Calculated properties

Crystal, Space group, Case, Method, Remark, Result
scheelite-type LuO4V, -, "Au_V center, with 12.5% gold", BEEF-vdW, doubtful: the cell's symmetry or starting geometry may have kept it from a lower structure, net spin magnetisation per cell 2 μ_B; max. atomic spin moment m_s 0.509 μ_B
ordered Cd0.8Zn0.2S0.8Se0.2, "Cm, #8", "V_S[0] center (site 3 of 4), 30-atom cell, chemical potentials of the pure elements", MACE-MPA-0+D3(BJ) (machine-learned potential), -, ΔE_f 3.06 eV
alpha-Cl2Mg, -, -, HLE16, -, average electron effective mass 0.56 m₀
CdPb4Te5, "C2/m, #12", "Sn_Pb center (site 2 of 2), site fraction 1/12", HSE06, -, calculated largest gap near E_F 0.710 eV; calculated energy of the lowest unoccupied state relative to the highest occupied state 0.710 eV